Simulation summary

| Compound | Space group | Theory | Density of states within about 0.2 eV of the Fermi level [states/eV per atom] | Spin polarisation near the Fermi level [%] | Largest spin moment on one atom [μB] |
|---|---|---|---|---|---|
| orthorhombic Co5IrMoTa | Amm2, #38 | DFT-PBE | 0.811 | 12.02 | 0.658 |